Within harmonic transition-state theory on r²SCAN+rVV10//rev-vdW-DF2, dissociation of adsorbed SiCl2F into SiClF* and Cl* on Si-terminated NbSi2(10-12) (remark: the same calculation in rev-vdW-DF2 missed its lab check on barriers) is found to have a log10 of the forward rate constant in s⁻¹ (200 °C) of 10.9, a log10 of the forward rate constant in s⁻¹ (300 °C) of 11.2, a log10 of the forward rate constant in s⁻¹ (400 °C) of 11.4 and a log10 of the backward rate constant in s⁻¹ (300 °C, per site at unit coverages) of 7.4.
The reaction Ru(tmm)(CO)3 → Ru(tmm)(CO)2* + CO* (Ru(tmm)(CO)3 = tricarbonyl(trimethylenemethane)ruthenium) at a full inhibitor layer of ethanol (bound by EtOH → C2H5O* + ½ H2; 4.7 per nm²) on bare (111) face of copper (1.48 nm² cell) was studied in optB88-vdW//r²SCAN+rVV10 (remark: not checked against measurements; the inhibitors move aside, over an unknown barrier; the top may be a constrained point on the way into the layer), where its transition-state energy (relative to the separated reactants) equals 1.09 eV, its activation barrier (from the adsorbed state) equals 1.58 eV and its shift of the transition-state energy by the inhibitor (inhibited less uninhibited surface, each at its best site) equals 1.13 eV.
The reaction [C11H19O2]* + HfCl4 → Cl* + [C11H19O2]HfCl3 at a full inhibitor layer of 2,2,6,6-tetramethyl-3,5-heptanedione (enol) (bound by Hthd + NH2* → C11H19O2* + NH3; 1.7 per nm²) on amorphous Si3N4 with surface densities of 4.3 NH2 and 4.3 NH per nm² (1.16 nm² cell) was studied in rev-vdW-DF2//r²SCAN+rVV10 (remark: not checked against measurements; from a constrained structure, not a true saddle; its edge-sharing tetrahedra may be unusually reactive; one patch of a glass that a learned potential made; the slab has a lower form), where its transition-state energy (relative to the separated reactants) equals 2.86 eV and its activation barrier (from the adsorbed state) equals 3.22 eV.
H2PO4⁻-promoted hydrolytic scission of the Si–N bond of the Si3N4 model cluster Si(NHSiH3)2(OH)-NHSiH3 in water (3 further explicit waters, etchant at 1 mol/L, an alternative to the lowest path found, associative path) was studied in r²SCAN-D4/SMD//B3LYP-D4 (remark: this method missed its lab check; ωB97M-V's Si-N barriers are far below those from measured etch rates), where its Gibbs energy barrier at 25 °C (largest rise from the reactants or any minimum reached first) equals 65.0 kJ/mol.
The reaction Ge-O + HF → Ge-F + H-O of one molecule with one Ge-O bond in amorphous GeO2 (at one 1.73 Å bond picked for a low transition state, with the attacked Ge bonded to 4 O, and the leaving O to 2 Ge at an angle of 130° to the bond) was studied in r²SCAN+rVV10 (remark: a learned potential made the glass; other bonds change too; the attacked bond doesn't fully break), where its zero-point correction to the reaction energy (from the free gas and the empty glass) equals 0.10 eV.
the aqueous cleavage of the Si-O bond of SiF-O at a corner of the cage Si4O6, whose other corners bear H (a cluster model of SiO2) by HF with H3O⁺ (3 further explicit waters, etchant at 1 mol/L, its parts already together, associative path) was studied in PBE0-D3(BJ)/SMD//B3LYP-D4 (remark: this method missed its lab check), where its Gibbs energy of the reactant complex relative to the separated reactants (25 °C) equals 33.2 kJ/mol, its Gibbs energy of the first transition state relative to the separated reactants (Si-F forms and H transfer, 25 °C) equals 49.2 kJ/mol, its Gibbs energy of the intermediate relative to the separated reactants (adduct, 25 °C) equals 28.9 kJ/mol and its Gibbs energy of the product complex relative to the separated reactants (25 °C) equals -55.3 kJ/mol.
Within optB88-vdW on rev-vdW-DF2 geometries, an ordered monolayer of the phosphonic acid C11H23O3P (R-PO(OH)2 → RPO3H* + H*, R = undec-10-enyl, H* on a surface anion) on bare monoclinic HfO2(-111) (4.58 molecules per nm², 2 per cell) (remark: not checked against measurements; a proton has passed between the heads, so the equation gives their average form) is found to have a reaction energy per molecule (from the uncoated surface and the gas, negative if favourable) of -3.77 eV.
Within B3LYP-D4/C-PCM, the intermediate in the aqueous cleavage of the Ge-O bond of Ge(GeH3)3-OH (a cluster model of germanium) by F⁻ (3 further explicit waters, etchant at 1 mol/L, associative path; at this point: adduct) is found to have a Ge-O distance (bond to the leaving group) of 1.977 Å, a Ge-F distance (new bond) of 2.256 Å and an angle between the new bond and the bond to the leaving group of 177 degrees.
Within rev-vdW-DF2, dissociation of adsorbed SiCl3OC(CH3)(CHC(CH3)(O)) into adsorbed acetylacetonate (acac) and adsorbed SiCl3 on the Ni/Si-terminated (111) surface of NiSi (acac: acetylacetonate) (remark: this method missed its lab check; only an estimate, as no saddle converged) is found to have an energy of the transition state relative to the gas-phase reactant of -0.99 eV.
Within RPBE ΔSCF on r²SCAN+rVV10 geometries, an N atom (bonded to 3 C) of gaseous bis(1-dimethylamino-2-methyl-2-propoxo)germanium (Ge(dmamp)2) (isolated molecule) is found to have a core-level N 1s binding energy (from the vacuum level, calibrated to one measured line) of 404.55 eV and a core-level N 1s binding-energy shift (relative to N bonded to 3 H in gaseous NH3) of -0.97 eV.
Within ωB97M-V/C-PCM//B3LYP-D4, the aqueous cleavage of the Si-O bond of Si(OSi(OH)3)2F-OSi(OH)3 (a cluster model of SiO2) by F⁻ (3 further explicit waters, etchant at 1 mol/L, associative path) (remark: this method missed its lab check) is found to have a Gibbs energy barrier at 25 °C (largest rise from the reactants or any minimum reached first) of 72.4 kJ/mol and a log10 of the Eyring rate per bond in s⁻¹ (25 °C, 1 mol/L of etchant) of 0.1.
Within RPBE ΔSCF on r²SCAN+rVV10 geometries, a surface Ti atom (bonded to 5 N, and to I of the adsorbate; level with the adsorbate-free surface's top heavy atom; one of 2 alike) beside intact adsorbed SiH2I2 on pristine TiN (100) facet (coverage 0.86 per nm²) (remark: its lab check passed, but had no case like this; partly dissociated, with a bond stretched by over 18%; its calibration, in a metal, may not carry over) is found to have a core-level Ti 2p3/2 binding energy (from the Fermi level, calibrated to one measured line) of 454.96 eV.
Within rev-vdW-DF2, CH3OH* ⟶ CH2OH* + H* at the Si-terminated (011) facet of PtSi (lattice constants b < a < c) (remark: this method missed its lab check) is found to have an activation barrier from the adsorbed reactant of 1.48 eV and an energy of the transition state relative to the gas-phase reactant of 0.67 eV.
The reaction O-H* + Mo(MeCp)(CO)2(NO) → O-Mo(CO)2(NO)* + MeCpH (Mo(MeCp)(CO)2(NO) = dicarbonyl(methylcyclopentadienyl)(nitrosyl)molybdenum) at a full inhibitor layer of bis(dimethylamino)dimethylsilane (bound by SiMe2(NMe2)2 + H* → SiC4H12N* + C2H7N; 1.8 per nm²) on amorphous Al2O3 with 7.2×10¹⁴ OH/cm² (1.11 nm² cell) was studied in HSE06-D3(BJ)//r²SCAN+rVV10 (remark: not checked against measurements; one patch of a glass that a learned potential made; the slab has a lower form), where its reaction energy (from the separated reactants to the adsorbed products) equals 1.67 eV and its reaction energy (from the separated reactants to the separated products) equals 0.98 eV.
Within optB88-vdW//r²SCAN+rVV10, the reaction O-[C3H9Si]* + Ru(acac)3 → O-Ru(acac)2* + [C3H9Si]acac (Ru(acac)3 = tris(acetylacetonato)ruthenium) at a full inhibitor layer of (dimethylamino)trimethylsilane (bound by SiMe3(NMe2) + H* → SiC3H9* + C2H7N; 2.8 per nm²) on amorphous SiO2 with 4.1×10¹⁴ OH/cm² (1.45 nm² cell) (remark: not checked against measurements; crowded by its periodic images; from a constrained structure, not a true saddle; one patch of a glass that a learned potential made; the slab has a lower form) is found to have an activation barrier (from the adsorbed state) of 4.11 eV.
manganese-doped ZrO2, monoclinic P21/c polymorph, 6.25% cation-site substitution, 3.12% of O sites vacant as compensation (stress-free, one quasi-random Zr30Mn2O62 cell) was studied in r²SCAN+rVV10 (remark: not checked against measurements), where its energy relative to the polar Pca21 phase equals -34.8 meV per formula unit.
The reaction MoF6 → MoF5* + F* (dissociative adsorption) on Mo(110) surface, no adsorbates or surface termination groups (1.12 nm² cell) was studied in r²SCAN+rVV10 (remark: this method missed its lab check on barriers; a barrierless path may exist; a higher saddle may lie on the way; a lower path may exist; a structure isn't fully relaxed; other bonds change too; the path was followed in a higher electronic state; the saddle covers only a later part of the step), where its activation barrier (from the start of the path) equals 2.63 eV, its transition-state energy (relative to the separated reactants) equals -3.33 eV and its reverse barrier equals 2.30 eV.
An I atom (bonded to Co and Si of the surface) of reacted HI (split into I (on Co and Si) and H (on Co)) on bare CoSi2(111), ending in a Si-Co-Si trilayer (coverage 0.91 per nm²) was studied in r²SCAN ΔSCF on r²SCAN+rVV10 geometries (remark: not checked against measurements; other products may be lower), where its core-level I 3d5/2 binding-energy shift (relative to I bonded to H in gaseous HI, after adding the adsorbate-free surface's work function) equals -2.97 eV, its initial-state part of the I 3d5/2 shift (relative to I bonded to H in gaseous HI, after adding the adsorbate-free surface's work function) equals 0.82 eV and its final-state (screening) part of the I 3d5/2 shift (relative to I bonded to H in gaseous HI, after adding the adsorbate-free surface's work function) equals -3.79 eV.
Within ωB97X-D3(BJ), gaseous CF2ClCF2Cl⁺ (doublet, much stretched, cation of: 1,2-dichlorotetrafluoroethane) (remark: DFT may falsely share the charge between the ion's pieces) is found to have a shortest C-Cl distance of 1.668 Å, a shortest C-F distance of 1.288 Å and a C-C distance of 2.167 Å.
Within PBEsol (partly with r²SCAN force constants) + T-matrix and Boltzmann transport, Zn substituting for Cd in CdTe (neutral, 1e20 defects/cm³) (remark: the same calculation in r2SCAN missed its lab check; a lower structure may have been missed; this charge state may not be the stable one) is found to have a mean phonon-defect scattering rate from the force-constant change alone (0.5 THz) of 0.092 ns⁻¹, a mean phonon-defect scattering rate from the force-constant change alone (1 THz) of 7.4 ns⁻¹ and a mean phonon-defect scattering rate from the force-constant change alone (1.5 THz) of 23 ns⁻¹.
Within r²SCAN+rVV10, one adsorbed C atom on the bare (10-10) surface of AlN is found to have a distance to the nearest N atom (at its lowest site) of 1.26 Å, a height above the clean surface's outermost atom (at its lowest site) of 0.84 Å, a Bader charge (at its lowest site) of 0.17 e and a magnitude of its Hirshfeld spin moment (at its lowest site) of 0.50 μB.
F atom transfer from adsorbed SiFN(CH3)2 to the Si-terminated (112) surface of tetragonal WSi2, leaving SiN(CH3)2* was studied in optB88-vdW//rev-vdW-DF2 (remark: not checked against measurements), where its reaction energy (each species adsorbed separately) equals -0.17 eV.
An In atom (bonded to 6 O; 3.84 Å from the defect) at an O vacancy (charge 0; the missing O was bonded to 2 In and 2 Zn; nearest metals Zn at 1.6 Å, In at 1.9 Å, In at 2.2 Å, Zn at 2.4 Å and In at 3.5 Å) in amorphous In-Ga-Zn oxide (In:Ga:Zn = 2:1:1) was studied in r2SCAN (remark: not checked against measurements; a learned potential made the glass; with the core hole its sign may differ), where its initial-state In 1s binding-energy shift (relative to its element's mean in the defect-free film) equals 0.12 eV and its initial-state In 1s binding-energy shift (relative to the same atom without the defect) equals 0.24 eV.
Within r2SCAN, a Zn atom (bonded to 3 O; to 4 O without the defect; 1.81 Å from the defect) at an O vacancy (charge 0; the missing O was bonded to 1 In and 3 Zn; nearest metals Zn at 1.8 Å, Zn at 1.8 Å, Zn at 1.8 Å, In at 2.2 Å and Zn at 3.1 Å) in amorphous In-Zn oxide (In:Zn = 1:3) (remark: not checked against measurements; a learned potential made the glass; includes a lasting rearrangement of the glass; with the core hole its sign may differ) is found to have an initial-state Zn 1s binding-energy shift (relative to its element's mean in the defect-free film) of 0.86 eV and an initial-state Zn 1s binding-energy shift (relative to the same atom without the defect) of 0.77 eV.
Within r2SCAN, an O atom (bonded to 1 In and 2 Ga; 3.69 Å from the defect) at interstitial H (charge -1; as a hydroxyl; nearest metals Ga at 2.5 Å, Ga at 2.5 Å, Zn at 2.6 Å, Zn at 3.0 Å and In at 3.3 Å) in InGaZnO4 in the amorphous state (remark: such values missed their lab check; a learned potential made the glass; it may ionize in a larger cell; metals trap two of the electrons, and in HSE06 such forms are almost never as stable as charge +1; includes a lasting rearrangement of the glass; the sign means little, as η is near 1) is found to have a quadrupole coupling C_Q of ¹⁷O of -4.20 MHz and a field-gradient asymmetry η of 0.95.
Within RPBE//rev-vdW-DF2, the elementary step C2H6* → 2CH3* on the Ir(211) surface (remark: not checked against measurements) is found to have a reaction energy (each species adsorbed separately) of -0.62 eV.
individual Sb atom on a free-standing 1H-MoSe2 membrane with a hole of one Mo atom and the six Se atoms bonded to it was studied in RPBE on r²SCAN+rVV10 geometries (remark: the same calculation in r2SCAN+rVV10 missed its lab check; the empty opening is metastable), where its binding energy (at its deepest site, against the free atom, positive if bound) equals 5.68 eV and its energy relative to an adatom on the pristine sheet (at its deepest site) equals -5.75 eV.
Within r²SCAN-D4//ωB97X-D3(BJ), the gas-phase dissociation Ti(NH2)2(NMe2) → Ti(NH2)2 + NMe2 (remark: not checked against measurements) is found to have a bond dissociation energy at 0 K of 3.51 eV.
Within LDA on r²SCAN+rVV10 geometries, a free-standing (111) slab of monoclinic (P21/c) ZrO2 with 5 cation layers (in-plane lattice relaxed, with areas as cut, bare) (remark: not checked against measurements) is found to have a surface energy (mean of both faces) of 1.41 J/m², an energy relative to the bulk monoclinic (P21/c) phase of 434.7 meV per cation and a magnitude of the difference between its faces' vacuum levels of 0.00 eV.
an isolated pair of neutral F and Zn atoms (lowest electronic state found, head-on collision, by centre-of-mass energy) was studied in scalar-relativistic LDA (remark: not checked against measurements), where its distance of closest approach (at 1000 eV) equals 0.4025 Å and its distance of closest approach (at 3000 eV) equals 0.2604 Å.
loss of one H atom from adsorbed CH2N to the surface, forming HCN* and H*, on Si-terminated TiSi2 (C54) (111) was studied in harmonic transition-state theory on optB88-vdW//rev-vdW-DF2 (remark: the same calculation in rev-vdW-DF2 missed its lab check on barriers), where its log10 of the forward rate constant in s⁻¹ (200 °C) equals 8.6, its log10 of the forward rate constant in s⁻¹ (300 °C) equals 9.3, its log10 of the forward rate constant in s⁻¹ (400 °C) equals 9.9 and its log10 of the backward rate constant in s⁻¹ (300 °C, per site at unit coverages) equals 8.9.
the gas-phase reaction In(OEt)3 → In(OH)(OEt)2 + C2H4 was studied in PBE0-D3(BJ) (remark: not checked against measurements), where its activation enthalpy at 298 K (one step) equals 239.5 kJ/mol and its activation entropy at 298 K and 1 bar (one step) equals 10 J/(mol K).